Simulation summary

formula; system; theory; remark; result
in-layer H interstitial defect in free-standing ML 2H-MoTe2; -; HSE06; not checked against measurements; binding energy of the free neutral atom to the sheet (positive if bound) 1.61 eV
the reaction N(CH3)2* + NH3* → HN(CH3)2* + NH2* on Mo(111); -; harmonic transition-state theory on r²SCAN+rVV10//rev-vdW-DF2; the same calculation in rev-vdW-DF2 missed its lab check on barriers; "log10 of the forward rate constant in s⁻¹ (200 °C, per site at unit coverages) 4.5; log10 of the forward rate constant in s⁻¹ (300 °C, per site at unit coverages) 5.9; log10 of the forward rate constant in s⁻¹ (400 °C, per site at unit coverages) 6.8; log10 of the backward rate constant in s⁻¹ (300 °C, per site at unit coverages) 6.2"
c-silicon; Be at a substitutional site (BeSi), charge -2, atom: Si with 1 Be at 2.21 Å and 3 Si at 2.36 Å, 2.2 Å from the defect; HSE06 ΔSCF on r²SCAN geometries; "such values missed their lab check; one k-point can split like atoms by about 0.3 eV; the frozen core may make Si's shifts 10 to 20% too large"; core-level Si 2p binding-energy shift (relative to the perfect crystal) -1.24 eV
slab model of the tetragonal ZrO2 (001) surface (P42/nmc, free-standing, 6 cation layers); indices for (a, b, c) = (3.6, 3.6, 5.2) Å, 4 H2O(ads) per 26 Å² on each side; PBEsol on r²SCAN+rVV10 geometries; "the same calculation in r2SCAN+rVV10 missed its lab check; it may have no barrier to the lower form; only metastable"; "surface energy (mean of both faces, relative to the crystal and free H2O at 0 K) -1.00 J/m2; energy change from the bare film (per H2O taken up, negative if favorable) -0.948 eV"
clean GaAs(110) surface; "reaction Ga(CH3)3(g) → Ga(CH3)2* + CH3* (dissociative adsorption; Ga(CH3)2 goes to the As atom and CH3 to the Ga atom) at two bonded surface atoms (bare Ga and bare As), 1.35 nm² surface cell"; RPBE//r²SCAN+rVV10; not checked against measurements; reaction energy (from the separated reactants to the product) -0.08 eV
a-InGaZnO4 model prepared by cooling at 3 K/ps; O atom (bonded to 1 Ga and 2 Zn at 1.87 to 2.03 Å), defect-free quenched configuration #4; r²SCAN with semicore states; "such values missed their lab check; a learned potential made the glass"; quadrupole coupling C_Q of ¹⁷O -1.36 MHz
adsorbate-free Si0.25Ge0.75(001)-(2×1) with its in-plane lattice constrained to that of Si (−3.0%); reaction Si2H6(g) → Si2H5* + H* (dissociative adsorption) at the two atoms of one dimer (bare Si and bare Si), 2.36 nm² surface cell; RPBE//r²SCAN+rVV10; "not checked against measurements; one random arrangement of the alloy"; "adsorption energy before reaction (negative if bound) 0.19 eV; reaction energy (from the separated reactants to the product) -1.48 eV"
hydroxylated (-111) face of monoclinic-phase HfO2 bearing 2.3 terminal and 2.3 bridging OH groups per square nanometer; "Mo atom (in Cl3MoO; bonded to O and 3 Cl, and to 2 O of the surface) of the adsorbed product of the step O-H* + MoOCl4 → O-MoOCl3* + HCl, surface coverage 0.76 nm⁻²"; PBEsol ΔSCF on r²SCAN+rVV10 geometries; "its lab check passed, but had no case like this; its calibration, in a metal, may not carry over; the product may have lower forms; less sure, as electrons probably drifted into a level that the hole pulls down; functionals disagree widely; less sure for a transition metal in a compound"; core-level Mo 3d5/2 binding energy (from the vacuum level of the adsorbate-free surface, calibrated to one measured line) 236.97 eV
alpha-gallium nitride; W interstitial defect (W_i), spin magnetic moments of 2 and 1 μB in charge states +2 and +1, respectively, metastable in charge state +2; HISS; "the carrier changes its orbital on the way; such barriers missed their lab check, and real ones can be far lower"; Marcus capture barrier (electron capture at charge +2) 0.02 eV
gas-phase dissociative ionization e⁻ + Ir(C4H6) → Ir + 1,3-C4H6⁺ + 2 e⁻; ligand: butadiene; ωB97M-V//ωB97X-D3(BJ); "not checked against measurements; unsure, as CCSD(T) disagrees; includes a large, rough spin-orbit shift"; thermochemical threshold energy at 0 K 10.76 eV
the gas-phase dissociation SiMe(NH2)2 → Si(NH2)2 + CH3; -; PBE0-D3(BJ)//ωB97X-D3(BJ); not checked against measurements; bond dissociation energy at 0 K 1.76 eV
La-doped polar orthorhombic ZrO2 (Pca2₁) with La on 12.5% of cation sites, compensating vacancies on 3.12% of O sites, and the dopants filling adjacent cation planes normal to b in turn; lowest unconstrained ferroelectric switching pathway identified for 32 f.u., Zr28La4O62 supercell, zero external stress; HSE06 on r²SCAN+rVV10 geometries; -; theoretical band gap (at the transition state) 5.07 eV
amorphous Ga2O3 (a-Ga2O3); "O atom (bonded to 3 Ga; 3.19 Å from the defect) at interstitial H (charge +1; as a hydroxyl; nearest metals Ga at 2.4 Å, Ga at 2.5 Å, Ga at 3.0 Å, Ga at 3.3 Å and Ga at 3.4 Å)"; LAK on r²SCAN geometries; "such values missed their lab check; a learned potential made the glass"; quadrupole coupling C_Q of ¹⁷O 5.07 MHz
F_O in amorphous In-Ga oxide (In:Ga = 1:5); at an O site with original Ga–O bond lengths of 1.84, 1.84 and 1.92 Å; r2SCAN; "a learned potential made the glass; not checked against measurements; one site in one model"; "reaction energy of filling the O vacancy (negative if favourable) (from ½F2, charge 0 when empty and +1 when filled, Fermi level at the conduction band minimum) -3.85 eV; reaction energy of filling the O vacancy (negative if favourable) (from ½F2, charge +2 when empty and +1 when filled, Fermi level at the conduction band minimum) -4.97 eV"
TaBr3* → TaBr2* + Br* on the Si-terminated TaSi2(10-12) surface; -; r²SCAN+rVV10//rev-vdW-DF2; "the same calculation in rev-vdW-DF2 missed its lab check; the surface itself rearranges"; activation barrier from the adsorbed reactant 0.39 eV
the reaction CH3NCH2* → CH3NCH* + H* on Al/Ir-terminated IrAl(110); -; harmonic transition-state theory on optB88-vdW//rev-vdW-DF2; "the same calculation in rev-vdW-DF2 missed its lab check on barriers; the saddle has no imaginary mode on a rigid slab"; "log10 of the forward rate constant in s⁻¹ (200 °C) 7.5; log10 of the forward rate constant in s⁻¹ (300 °C) 8.5; log10 of the forward rate constant in s⁻¹ (400 °C) 9.2; log10 of the backward rate constant in s⁻¹ (300 °C, per site at unit coverages) 3.6; log10 of the reaction probability per collision from the gas (300 °C) 0.0"
Co at the (10-11)[1-210] symmetric tilt boundary in hexagonal close-packed Ru; occupying Ru lattice sites, 2.53 solutes per nm²; r²SCAN + Landauer transport; "this method missed its lab check on pure metals' clean boundaries; what a magnetic solute adds depends strongly on the functional; the functionals differ on the solute's moment; may not be converged"; "specific resistance of one spin channel alone (spin up) 0.816 fΩ m²; specific resistance of one spin channel alone (spin down) 0.570 fΩ m²"
aqueous-phase ligand substitution [Ni(H2O)6]²⁺ + C3H5O3⁻ → [Ni(C3H5O3)(H2O)4]⁺ + 2 H2O; ligand, in any protonation state: L-lactate; ωB97M-V/C-PCM//B3LYP-D4 with no outer waters; the same calculation in ωB97M-V/SMD missed its lab check; log10 of the binding constant at 25 °C 10.0
TiN(111) + 1 ML O (next-layer N sites) + 1/3 ML H (on O); reaction H2 → H* + H*, 0.93 nm² supercell; rev-vdW-DF2//r²SCAN+rVV10; r2SCAN+rVV10 missed its lab check on barriers; "activation barrier (from the adsorbed state) 2.73 eV; transition-state energy (relative to the separated reactants) 2.64 eV"
corundum (alumina); P substituting for O (PO), charge 0, spin 1/2, about C2 symmetry, nucleus: Al with 5 O at 1.78 to 2.12 Å and 1 P at 2.12 Å, 2.12 Å from the atom with the most spin, mean of 2 alike; HSE06; the isotropic part lacks core polarization; "principal ²⁷Al hyperfine value (smallest in size) -20.6 MHz; principal ²⁷Al hyperfine value (middle in size) -23.2 MHz; principal ²⁷Al hyperfine value (largest in size) -24.2 MHz"
second transition state in the aqueous cleavage of the Si-H bond of Si(SiH3)3-H (a cluster model of silicon) by F⁻ with NH4⁺; "3 further explicit waters, etchant at 1 mol/L, its parts already together, associative path; at this point: Si-H breaks and H transfer"; B3LYP-D4/C-PCM; -; "Si-H distance (bond to the leaving group) 1.971 Å; magnitude of the imaginary frequency 355 cm-1"
dehydrated amorphous SiO2 with 1.4 free OH groups per nm² and strained, exposed Si atoms; PH3 adsorbed, in-plane cell area 1.45 nm², pressure of the gas 10 Pa; transition-state theory on r²SCAN+rVV10; "not checked against measurements; one patch of a glass that a learned potential made; the slab has a lower form"; log10 of the equilibrium fractional coverage by the intact molecule, ignoring reactions (250 °C) -6.0
gaseous Al(CH3)2(NH2); -; ωB97X-D3(BJ); -; dipole moment 0.51 D
gas-phase bond fission of SiFClI2 yielding SiClI2 + F; -; ωB97M-V//ωB97X-D3(BJ); not checked against measurements; bond dissociation energy at 0 K 6.33 eV